We ran AM05 on GeSb (Pmna) and found that its theoretical band gap is 0.00 eV. We ran DFT-PBEsol on Ti3Si4C7 (R3m) (+2.4% biaxial strain in the (0001) plane, other dimensions held) and found that its theoretical band gap is 0.92 eV. When Mg$_{2}$CdZnTe$_{4}$ (I$\bar{4}$2m) is calculated with DFT-HSE06, the theoretical band gap is 2.42 eV. We ran DFT-HSE06 on MgCdS$_{2}$ (P3m1) and found that its theoretical band gap is 3.02 eV.